DFT results

- AlInGaBAs4 (Pm): vdW-DF2 lowest zone-center optical phonon frequency (negative if imaginary) 52.63 1/cm
- sodium indium telluride (NaInTe2) (C2): PET-MAD-S 1.6 (machine-learned potential) lowest zone-center optical phonon frequency (negative if imaginary) 46.60 1/cm
- carbonyl sulphide (R3m): optPBE-vdW lowest zone-center optical phonon frequency (negative if imaginary) 101.8 1/cm
- TiPt2Ni intermetallic (P4/mmm): optPBE-vdW lowest zone-center optical phonon frequency (negative if imaginary) 83.47 1/cm